zincblende GeSi (F-43m) was studied in G0W0 from r2SCAN (with r2SCAN's spin-orbit coupling added), where its calculated spin-orbit-corrected G0W0 minimum direct gap equals 2.56 eV and its calculated Eg,dir − Eg (G0W0+SOC) equals 1.36 eV.
Ca4Se3S (Pm-3m) was studied in G0W0 from r2SCAN (with r2SCAN's spin-orbit coupling added), where its calculated spin-orbit-corrected G0W0 minimum direct gap equals 3.97 eV and its calculated Eg,dir − Eg (G0W0+SOC) equals 0.00 eV.
Within G0W0 from r2SCAN (with r2SCAN's spin-orbit coupling added), HfSnO4 (Cmmm) is found to have a calculated spin-orbit-corrected G0W0 minimum direct gap of 4.66 eV and a calculated Eg,dir − Eg (G0W0+SOC) of 0.00 eV.
SnS2 (Fd-3m) was studied in G0W0 from r2SCAN (with r2SCAN's spin-orbit coupling added), where its calculated spin-orbit-corrected G0W0 minimum direct gap equals 2.39 eV and its calculated Eg,dir − Eg (G0W0+SOC) equals 0.14 eV.
monoclinic Li2ZrO3 was studied in G0W0 from r2SCAN (with r2SCAN's spin-orbit coupling added), where its calculated spin-orbit-corrected G0W0 minimum direct gap equals 6.33 eV and its calculated Eg,dir − Eg (G0W0+SOC) equals 0.02 eV.
Within G0W0 from r2SCAN (with r2SCAN's spin-orbit coupling added), In2Ga4Al2SbAs7 (Pm) is found to have a calculated spin-orbit-corrected G0W0 minimum direct gap of 1.21 eV and a calculated Eg,dir − Eg (G0W0+SOC) of 0.00 eV.
Within G0W0 from r2SCAN (with r2SCAN's spin-orbit coupling added), K4AgAsSe (R3m) is found to have a calculated spin-orbit-corrected G0W0 minimum direct gap of 1.71 eV and a calculated Eg,dir − Eg (G0W0+SOC) of 0.00 eV.
RbKPbSnBr2Cl4 (P-1) was studied in G0W0 from r2SCAN (with r2SCAN's spin-orbit coupling added), where its calculated spin-orbit-corrected G0W0 minimum direct gap equals 3.01 eV and its calculated Eg,dir − Eg (G0W0+SOC) equals 0.00 eV.
Within G0W0 from r2SCAN (with r2SCAN's spin-orbit coupling added), monoclinic ZrO2 is found to have a calculated spin-orbit-corrected G0W0 minimum direct gap of 5.62 eV and a calculated Eg,dir − Eg (G0W0+SOC) of 0.05 eV.
Within G0W0 from r2SCAN (with r2SCAN's spin-orbit coupling added), PbSiF6 (R-3m) is found to have a calculated spin-orbit-corrected G0W0 minimum direct gap of 9.32 eV and a calculated Eg,dir − Eg (G0W0+SOC) of 0.28 eV.
SrLaAlO4 (I4mm) was studied in G0W0 from r2SCAN (with r2SCAN's spin-orbit coupling added), where its calculated spin-orbit-corrected G0W0 minimum direct gap equals 5.67 eV and its calculated Eg,dir − Eg (G0W0+SOC) equals 0.22 eV.
Within G0W0 from r2SCAN (with r2SCAN's spin-orbit coupling added), Hg2SO3F4 (P21/c) is found to have a calculated spin-orbit-corrected G0W0 minimum direct gap of 4.27 eV and a calculated Eg,dir − Eg (G0W0+SOC) of 0.24 eV.
Within G0W0 from r2SCAN (with r2SCAN's spin-orbit coupling added), MgHgAs4 (F222) is found to have a calculated spin-orbit-corrected G0W0 minimum direct gap of 1.58 eV and a calculated Eg,dir − Eg (G0W0+SOC) of 0.64 eV.
NaBC (Cmce) was studied in G0W0 from r2SCAN, where its calculated spin-orbit-corrected G0W0 minimum direct gap equals 1.74 eV and its calculated Eg,dir − Eg (G0W0+SOC) equals 0.50 eV.
Lu2YO3(OH)Se (R-3m) was studied in G0W0 from r2SCAN (with r2SCAN's spin-orbit coupling added), where its calculated spin-orbit-corrected G0W0 minimum direct gap equals 3.59 eV and its calculated Eg,dir − Eg (G0W0+SOC) equals 0.00 eV.
Within G0W0 from r2SCAN (with r2SCAN's spin-orbit coupling added), HgBe3Te4 (P-4m2) is found to have a calculated spin-orbit-corrected G0W0 minimum direct gap of 1.60 eV and a calculated Eg,dir − Eg (G0W0+SOC) of 0.00 eV.